Simulation summary

Calculations on C21H24O11 (space group P1) with HSE06 hybrid DFT yield a computed smallest direct gap of 4.45 eV and a computed band gap including spin-orbit coupling of 4.45 eV.

Calculations on Li₆ReO₆ (space group P1̄) with HSE06 hybrid DFT yield a computed smallest direct gap of 1.65 eV.

With r2SCAN+rVV10, we obtain for Al2Se2BrCl (space group Cm) a ΔE(VB1–VB2) of 0.00 eV.

Calculations on Y₅Tl₃ (space group P6₃/mcm) with r2SCAN meta-GGA yield an Y 4d orbital occupancy per atom of 1.9, a centroid of the occupied Y 4d PDOS (E_F = 0) of -1.22 eV, a Tl 6s orbital occupancy per atom of 1.3, a centroid of the occupied Tl 6s PDOS (E_F = 0) of -6.65 eV, a Tl 6p orbital occupancy per atom of 2.6 and a centroid of the occupied Tl 6p PDOS (E_F = 0) of -1.28 eV.

Calculations on K₃Pr₂ErTe₆ (space group C2/m) with r2SCAN+rVV10 yield a K 3p orbital occupancy per atom of 6.0, a barycentre of the filled part of the K 3p band referenced to the valence band edge E_v of -13.68 eV, a Pr 5d orbital occupancy per atom of 1.9, an Er 5d orbital occupancy per atom of 1.8, a Te 5s orbital occupancy per atom of 1.7 and a barycentre of the filled part of the Te 5s band referenced to the valence band edge E_v of -10.01 eV.

Calculations on KScIn₂Br₆ (space group R3̄) with HSE06 hybrid DFT yield a computed band gap of 3.58 eV.

With r2SCAN+rVV10, we obtain for Rb₂Np₂PuSe₆ (space group C2/m) an electronic DOS at the Fermi energy of 0.25 per eV per atom.

With r2SCAN with spin–orbit coupling, we obtain for KBiF₆ (space group Ia3̄) a valence-band spin-splitting energy of 0.00 meV, a spin-splitting parameter α of the valence band of 0.00 eV Å, a conduction-band spin splitting of 0.00 meV and a SOC-induced spin-splitting parameter α (conduction band) of 0.00 eV Å.